Calculated properties

formula, symmetry, method, lowest optical phonon at the zone centre (negative if imaginary) [cm⁻¹]
SbScS2Te, No. 44, PET-OMAD-S (machine-learned potential), -80.43